At the ωB97M-V/C-PCM//B3LYP-D4 level, the cleavage of the Ge–H bond in the SiGe cluster model Ge(SiH3)3-H by aqueous F⁻ (3 extra explicit H2O, [etchant] = 1 M, direct route, no adduct) (remark: this method missed its lab check) shows a ΔG of the reactant complex vs. separated reactants (25 °C) of 46.0 kJ/mol, a Gibbs energy of the first transition state relative to the separated reactants (Ge-F forms, Ge-O forms and Ge-H breaks, 25 °C) of 182.8 kJ/mol, a ΔG(INT) relative to isolated reactants (bond cleaved, new group on central atom, T = 25 °C) of 169.9 kJ/mol, a free energy of the hydrogen-transfer transition state TS2 with respect to the isolated reactants at 25 °C of 172.5 kJ/mol and a ΔG(separated reactants → product complex) at 25 °C of 58.4 kJ/mol.